Within r2SCAN, Cu2TiO4 [#2] is found to have a calculated bandgap energy of 0.69 eV. Within r2SCAN, Ba3Y2P4 [#139] is found to have a magnetization M of 0.00 μB per atom. In2SiS5 [#1] was studied in r2SCAN+rVV10, where its atomic volume equals 23.6 Å3/atom. Ba2V5Sb5 [I4/m] was studied in r2SCAN, where its ΔHf equals -0.45 eV/atom. BaW2O7 [#14] was studied in r2SCAN, where its ΔHf equals -2.62 eV/atom. Within r2SCAN, Tl4O2(CO2) [P-3m1] is found to have a ΔHf of -0.86 eV/atom. Co3Si4O10F2 [#2] was studied in r2SCAN+U+rVV10, where its crystallographic density Dx equals 3.60 g/cc and its E_compound − E_competing phases equals -15 meV atom⁻¹. Within r2SCAN, Co6RhPt [#187] is found to have a largest atom-resolved magnetic moment of 2.05 μ_B, a magnetisation μ0M of 1.54 T, an absolute spin polarisation at the Fermi level of 66 % and a ferromagnetic stabilization energy relative to the lowest competing magnetic order of 81 meV per magnetic atom. Al3NbO6 [#2] was studied in r2SCAN, where its ΔHf equals -3.02 eV/atom. Within HSE06, Mg3Al3N5 [#1] is found to have a calculated min. direct gap of 3.67 eV, a crystallographic density Dx of 3.02 g/cc and an E_compound − E_competing phases of 42 meV atom⁻¹. Measurements on Mg3Al3N5 (hexagonal) find a density of 3.05 g/cm³. MnHfF6 [Fm-3m] was studied in HSE06, where its calculated min. direct gap equals 6.16 eV. BeCN2 [#57] was studied in r2SCAN, where its ΔHf equals -0.59 eV/atom. ZrAu [P4/nmm] (no spin) was studied in r2SCAN, where its atomic volume equals 19.9 Å3/atom. Within r2SCAN, Ba7Tc8O24 [#221] is found to have an atomic volume of 13.1 Å3/atom. Within r2SCAN, YNiRuIrPdZn [#156] (remark: the magnetic order is undecided) is found to have a largest atom-resolved magnetic moment of 0.77 μ_B, a magnetisation μ0M of 0.01 T, an absolute spin polarisation at the Fermi level of 0.00 % and a ferromagnetic stabilization energy relative to the lowest competing magnetic order of 0.0 meV per magnetic atom. Within r2SCAN, Fe6H [#129] is found to have a modulus of rigidity of 60 GPa and an elastic modulus of 162 GPa. AlWO3 [R-3] was studied in r2SCAN, where its magnetization M equals 0.00 μB per atom. Within r2SCAN+rVV10, Ca2Bi2(PO4)3Cl [#1] is found to have a mean discharge potential against lithium with a lower cut-off of 1.5 V of 2.68 V, a lithium storage capacity with a lower cutoff voltage of 1.5 V of 196 mAh/g, a relative volume change upon reaction with lithium down to 1.5 V of 17 % and a theoretical Bi redox share of the capacity, assuming full reduction of 100 %. Sr2BiFeO6 [#11] was studied in r2SCAN+U, where its crystallographic density Dx equals 6.67 g/cc and its E_compound − E_competing phases equals 31 meV atom⁻¹. The (01-15) surface of Y2Fe3Ru [R-3m] was studied in r2SCAN, where its work function equals 3.41 eV. Within PBEsol, WN2 [P-6m2] is found to have a compression modulus of 378 GPa. CoNi6Ga [#187] was studied in r2SCAN, where its crystallographic density Dx equals 9.21 g/cc, its E_compound − E_competing phases equals 25 meV atom⁻¹, its E_coh equals 4.56 eV/atom and its total density of states (TDOS) at EF equals 0.77 per eV per atom. Within the RPA on formation and cohesion (on r2SCAN's orbitals), Sr3Ge2O7 [#139] is found to have a RPA cohesive energy of 5.09 eV/atom and a ΔEf^RPA of -2.63 eV/atom. Within diffusion Monte Carlo on cohesion (with LDA's fixed nodes), suolunite (Ca2Si2O5(OH)2·H2O) [#43] is found to have a diffusion Monte Carlo cohesive energy of 5.26 eV/atom. 2H-VS2 was studied in r2SCAN+rVV10, where its atomic volume equals 17.6 Å3/atom. Cu2HgRuSe4 [#166] was studied in r2SCAN+rVV10 (remark: the magnetic order is undecided), where its magnetization M equals 0.00 μB per atom. Within r2SCAN+rVV10, Sc3AsSe6 [#15] is found to have an atomic volume of 24.4 Å3/atom. Within r2SCAN, CrN [P-6m2] is found to have a largest atom-resolved magnetic moment of 1.79 μ_B, a magnetisation μ0M of 0.00 T, an absolute spin polarisation at the Fermi level of 0.00 % and a ferromagnetic stabilization energy relative to the lowest competing magnetic order of -78 meV per magnetic atom. As measured, CrN (phase not stated) has an ordered moment of 2.36 μB (for Cr, 4.2 K, low-temperature distorted phase, neutron diffraction). Within r2SCAN, Ag2GaAlO4 [C2/m] is found to have a magnetization M of 0.00 μB per atom. Within r2SCAN, ZrNbMoN5 [#12] (non-spin-polarized) is found to have a ΔHf of -0.84 eV/atom. Within r2SCAN+rVV10, NiCuAuSe [#71] is found to have a ΔHf of -0.05 eV/atom. Fe4Ni2Pt [#65] was studied in r2SCAN, where its ΔHf equals -0.15 eV/atom.